When a neutral Al-on-Ni antisite in Pt3Ni2CuAl6 (Cmmm) (24-atom cell, from the pure elements) is calculated with SevenNet-0 (machine-learned potential), the formation energy is 1.29 eV.
We ran mBEEF on a neutral S interstitial in Sb2STe2 (Cm) (30-atom cell, from the pure elements) (remark: doubtful: it includes the strain energy of another functional's geometry) and found that its formation energy is 1.23 eV.
We ran BEEF-vdW on a neutral platinum-on-nickel antisite defect (Pt$_{Ni}$) (next to 4 Fe, 4 Ni and 4 Pt) in Fe$_{3}$Pt$_{2}$Ni$_{7}$ (P4/mmm, No. 123) (vs. pure elements, 48 atoms/cell) (remark: doubtful: it includes the strain energy of another functional's geometry) and found that its formation energy is 0.31 eV.
When a neutral tungsten-on-yttrium antisite defect (W$_{Y}$) in LiYW$_{2}$O$_{8}$ (P2/c, No. 13) (vs. pure elements, 48 atoms/cell) is calculated with optB86b-vdW (remark: doubtful: it includes the strain energy of another functional's geometry), the formation energy is 7.16 eV.
We ran HSE06 on a neutral oxygen interstitial defect (O$_{i}$) in K$_{2}$CdN$_{12}$ (C2/m, No. 12) (vs. pure elements, 45 atoms/cell) (remark: doubtful: it includes the strain energy of another functional's geometry) and found that its formation energy is -0.24 eV.
We ran PBEsol on the neutral indium vacancy (V$_{In}$) (next to 3 As and 1 Sb) in ordered InAs$_{0.75}$Sb$_{0.25}$ (Pmm2, No. 25) (vs. pure elements, 32 atoms/cell) (remark: doubtful: the k-mesh, or the interpolation on it, may be too coarse) and found that its formation energy is 2.50 eV.
We ran HSE06 on a neutral hydrogen interstitial defect (H$_{i}$) in BaRh$_{2}$B$_{2}$ (I4/mmm, No. 139) (vs. pure elements, 25 atoms/cell) (remark: doubtful: it includes the strain energy of another functional's geometry) and found that its formation energy is -0.53 eV.
We ran r2SCAN on a neutral carbon interstitial defect (C$_{i}$) in HfFe$_{5}$ (F$\bar{4}$3m, No. 216) (24-atom supercell, Fe-rich conditions) and found that its formation energy is 1.18 eV.
We ran PBEsol on a neutral tellurium-on-sulfur antisite defect (Te$_{S}$) in CaScCuS$_{2}$Te (Cmcm, No. 63) (vs. pure elements, 36 atoms/cell) and found that its formation energy is 1.21 eV.
When a neutral oxygen interstitial defect (O$_{i}$) in KTaN$_{2}$ (I$\bar{4}$2d, No. 122) (vs. pure elements, 32 atoms/cell) is calculated with r2SCAN, the formation energy is -0.65 eV.
When a neutral N interstitial in Nb7Ir6 (R-3m) (52-atom cell, Ir-rich) is calculated with MS-B86bl (remark: doubtful: it includes the strain energy of another functional's geometry), the formation energy is -0.19 eV.
We ran PET-OMAD-S+D3(BJ) (machine-learned potential) on the neutral scandium vacancy (V$_{Sc}$) in ordered Sc$_{0.4}$Ga$_{0.2}$Al$_{0.4}$N (R$\bar{3}$m, No. 166) (vs. pure elements, 40 atoms/cell) and found that its formation energy is 9.44 eV.
We ran AM05 on a neutral magnesium-on-nickel antisite defect (Mg$_{Ni}$) in MgCu4Sn-type MgLaNi$_{4}$ (vs. pure elements, 24 atoms/cell) (remark: doubtful: it includes the strain energy of another functional's geometry) and found that its formation energy is 0.52 eV.
When a neutral fluorine interstitial defect (F$_{i}$) in FrAsH (C2/m, No. 12) (vs. pure elements, 36 atoms/cell) is calculated with PBEsol, the formation energy is -3.61 eV.
When the neutral cobalt vacancy (V$_{Co}$) in Co$_{2}$Pt$_{5}$Ni$_{5}$ (C2/m, No. 12) (vs. pure elements, 36 atoms/cell) is calculated with PBEsol, the formation energy is 1.64 eV.
When a neutral nitrogen interstitial defect (N$_{i}$) in Y$_{2}$Pt$_{8}$P (Cm, No. 8) (vs. pure elements, 33 atoms/cell) is calculated with PET-OMAD-S (machine-learned potential), the formation energy is 1.18 eV.
When a neutral In vacancy (5-fold site) in Cd2In2O5 (R3m) (36-atom cell, from the pure elements) is calculated with PBEsol, the formation energy is 7.69 eV.
When the neutral gallium vacancy (Vac$_{Ga}$) (next to 6 Ga, 3 Hf and 3 V) in HfV$_{3}$Ga$_{2}$N$_{2}$ (P3m1, No. 156) (vs. pure elements, 32 atoms/cell) is calculated with PET-OMat-S (machine-learned potential), the formation energy is 2.47 eV.
We ran LDA on a neutral La vacancy in LaSc2NO2 (P-3m1) (54-atom cell, from the pure elements) (remark: doubtful: it includes the strain energy of another functional's geometry) and found that its formation energy is 1.61 eV.
When the neutral vanadium vacancy (Vac$_{V}$) in Ti$_{2}$VO$_{6}$ (P4$_{2}$/mnm, No. 136) (vs. pure elements, 36 atoms/cell) is calculated with GAM (remark: doubtful: it includes the strain energy of another functional's geometry), the formation energy is 6.52 eV.
When the neutral selenium vacancy (V$_{Se}$) (site 5 of 7) in ordered ZnS$_{0.125}$Se$_{0.875}$ (P3m1, No. 156) (vs. pure elements, 48 atoms/cell) is calculated with r2SCAN+D3(BJ)-ATM, the formation energy is 4.03 eV.
We ran vdW-DF-cx on the neutral magnesium vacancy (V$_{Mg}$) (site 4 of 5) in Mg$_{12}$RhIn$_{3}$ (P4/mmm, No. 123) (vs. pure elements, 32 atoms/cell) (remark: doubtful: it includes the strain energy of another functional's geometry) and found that its formation energy is 0.90 eV.
We ran MS0 on a neutral indium-on-tantalum antisite defect (In$_{Ta}$) in BaInTaO$_{5}$ (C2/c, No. 15) (vs. pure elements, 32 atoms/cell) (remark: doubtful: it includes the strain energy of another functional's geometry) and found that its formation energy is 8.69 eV.
We ran HSE06 on a neutral indium self-interstitial (In$_{i}$) in In$_{4}$GaAl$_{2}$As$_{7}$ (R3m, No. 160) (vs. pure elements, 42 atoms/cell) (remark: doubtful: it includes the strain energy of another functional's geometry) and found that its formation energy is 2.89 eV.
When the neutral tantalum vacancy (V$_{Ta}$) (next to 12 Al) in Ta$_{2}$CuAl$_{5}$ (P4/mmm, No. 123) (vs. pure elements, 32 atoms/cell) is calculated with PET-OMat-S (machine-learned potential), the formation energy is 1.43 eV.
We ran SevenNet-l3i5 (machine-learned potential) on a neutral Nd vacancy in NdPd3S4 (Pm-3n) (32-atom cell, from the pure elements) and found that its formation energy is 5.79 eV.
When a neutral hydrogen interstitial defect (H$_{i}$) in Nb$_{3}$Ru (Fm$\bar{3}$m, No. 225) (vs. pure elements, 32 atoms/cell) is calculated with HSE06 (remark: doubtful: it includes the strain energy of another functional's geometry), the formation energy is -0.09 eV.
We ran PBEsol on a neutral silver-on-scandium antisite defect (Ag$_{Sc}$) (next to 4 Ag and 9 Sc) in Sc$_{4}$RuAg (P4/mmm, No. 123) (vs. pure elements, 24 atoms/cell) and found that its formation energy is -0.13 eV.
We ran r2SCAN on a neutral zirconium-on-iridium antisite defect (Zr$_{Ir}$) in ZrNbMoIr (F$\bar{4}$3m, No. 216) (vs. pure elements, 32 atoms/cell) and found that its formation energy is 2.54 eV.
We ran r2SCAN on the neutral aluminum vacancy (V$_{Al}$) (site 2 of 3) in RuCo$_{2}$Ni$_{3}$Al$_{6}$ (I4mm, No. 107) (vs. pure elements, 24 atoms/cell) and found that its formation energy is 3.24 eV.
We ran r2SCAN on the neutral indium vacancy (V$_{In}$) in ordered In$_{0.25}$Ga$_{0.5}$Al$_{0.25}$As (I$\bar{4}$, No. 82) (vs. pure elements, 40 atoms/cell) and found that its formation energy is 4.05 eV.
When the neutral lanthanum vacancy (V$_{La}$) (site 2 of 2) in La$_{6}$P$_{5}$S (C2/m, No. 12) (vs. pure elements, 36 atoms/cell) is calculated with HSE06 (remark: doubtful: it includes the strain energy of another functional's geometry), the formation energy is 5.80 eV.